First-principles data

We ran rev-vdW-DF2 on Cp adsorbed on Ru(0001) and found that its minimum adsorbate–surface C–Ru distance is 2.16 Å and its longest C–C bond in the adsorbed species is 1.48 Å.